Calculated properties

Compound; System; Theory; Remark; Result
gaseous Ga(C6H14PSe2)3 (C6H14PSe2 has SMILES CC(C)P(=[Se])([Se-])C(C)C); from the crystal with space group P21/c, 4 formula units per primitive cell; rev-vdW-DF2; -; "dipole moment 2.54 D; mean Ga-Se bond length 2.701 Å"
gaseous Ti(NMe2)4(CO); -; PBE0-D3(BJ); -; "dipole moment 0.46 D; HOMO energy -5.82 eV; calculated HOMO-LUMO gap 5.33 eV; zero-point energy 873.1 kJ/mol; standard entropy at 298 K 677 J/(mol K); harmonic wavenumber of the strongest infrared band 2965 cm-1"
gaseous BMe2(OiPr); name: isopropoxydimethylborane; ωB97M-V without VV10//ωB97X-D3(BJ); -; dipole moment 1.42 D
isolated neutral Kr–Sr diatomic system; lowest electronic state found, positive if the Sr end is positive; scalar-relativistic r2SCAN; -; "dipole moment (0.3 Å apart) -0.86 D; dipole moment (0.35 Å apart) -2.29 D; dipole moment (0.4 Å apart) 0.38 D; dipole moment (0.45 Å apart) 0.22 D; dipole moment (0.5 Å apart) 0.98 D; dipole moment (0.6 Å apart) 0.76 D"
isolated neutral Sc–Sn diatomic system; lowest electronic state found, positive if the Sn end is positive; scalar-relativistic r2SCAN; -; "dipole moment (1.2 Å apart) -6.80 D; dipole moment (1.3 Å apart) -6.55 D; dipole moment (1.4 Å apart) -6.28 D; dipole moment (1.5 Å apart) -2.52 D; dipole moment (1.6 Å apart) -2.27 D; dipole moment (1.8 Å apart) -2.22 D"
gaseous Sc(SH); name: (sulfanyl)scandium; ωB97M-V without VV10//ωB97X-D3(BJ); "a ground state's spin is unsure; spin-contaminated"; dipole moment 3.30 D
isolated neutral Ti–Ga diatomic system; lowest electronic state found, positive if the Ga end is positive; scalar-relativistic r2SCAN; -; "dipole moment (0.25 Å apart) -0.24 D; dipole moment (0.3 Å apart) -0.58 D; dipole moment (0.35 Å apart) -1.83 D; dipole moment (0.4 Å apart) -3.71 D; dipole moment (0.45 Å apart) -2.41 D; dipole moment (0.5 Å apart) -3.49 D"
gaseous Ge(allyl)Cl3; name: (allyl)trichlorogermane; ωB97M-V without VV10//ωB97X-D3(BJ); -; dipole moment 2.64 D
gaseous Pt(SiClF2)Cl(CO)2; -; ωB97X-D3(BJ); -; dipole moment 0.99 D
gaseous V(O)Me3; -; PBE0-D3(BJ); -; "dipole moment 2.36 D; HOMO energy -8.24 eV; calculated HOMO-LUMO gap 6.10 eV; zero-point energy 281.9 kJ/mol; standard entropy at 298 K 385 J/(mol K); harmonic wavenumber of the strongest infrared band 1127 cm-1"
isolated neutral Ge–Hf diatomic system; lowest electronic state found, positive if the Hf end is positive; scalar-relativistic r2SCAN; -; "dipole moment (0.8 Å apart) 4.85 D; dipole moment (0.9 Å apart) 4.71 D; dipole moment (1 Å apart) 4.63 D; dipole moment (1.1 Å apart) 2.13 D; dipole moment (1.2 Å apart) 2.25 D; dipole moment (1.3 Å apart) 2.28 D"
isolated neutral Ga–Rb diatomic system; lowest electronic state found, positive if the Rb end is positive; scalar-relativistic r2SCAN; -; "dipole moment (2 Å apart) 7.22 D; dipole moment (2.2 Å apart) 7.37 D; dipole moment (2.4 Å apart) 7.67 D; dipole moment (2.6 Å apart) 8.11 D; dipole moment (2.8 Å apart) 8.67 D"